1. bimolecular gas-phase O-transfer step from RhCl3 + N2O to RhOCl3 + N2: transition-state theory with Eckart tunneling on PBE0-D3(BJ)//ωB97X-D3(BJ) (remark: the same calculation in ωB97M-V missed its lab check on rates; a ground state's spin is unsure) log10(k_∞/cm³ molecule⁻¹ s⁻¹) at 100 °C -28.3, log10(k_∞/cm³ molecule⁻¹ s⁻¹) at 200 °C -25.0, log10(k_∞/cm³ molecule⁻¹ s⁻¹) at 300 °C -22.8, log10(k_∞/cm³ molecule⁻¹ s⁻¹) at 400 °C -21.2
2. gas-phase reaction Si(CH3)2(N(CH3)2)2 + Si(OCH3)(OSiH3)3 → Si(CH3)2(OCH3)(N(CH3)2) + Si(OSiH3)3(N(CH3)2), second reactant: a molecular model of a methoxy group; surface modeled: silica: transition-state theory with Eckart tunneling on PBE0-D3(BJ)//ωB97X-D3(BJ) (remark: not checked against measurements; part of the path wasn't followed, so the barrier may be higher) log10(k_∞/cm³ molecule⁻¹ s⁻¹) at 100 °C -31.4, log10(k_∞/cm³ molecule⁻¹ s⁻¹) at 200 °C -28.9, log10(k_∞/cm³ molecule⁻¹ s⁻¹) at 300 °C -27.2, log10(k_∞/cm³ molecule⁻¹ s⁻¹) at 400 °C -25.9